Simulation summary

| compound | case | functional | remark | 5th peak energy in O K-XANES (of 5 peaks) [eV] |
|---|---|---|---|---|
| amorphous InGaZnO4 (cooled at 270 K/ps) | O atom (neighbours Ga at 1.86 Å (which has 4 O), In at 2.15 Å (6 O), In at 2.35 Å (6 O), In at 2.45 Å (6 O)), defect-free, quenched sample 1, 1 eV broadening, energy scale calibrated to ZnO's measured peak | r2SCAN with a full core hole | such values missed their lab check; a learned potential made the glass | 546.5 |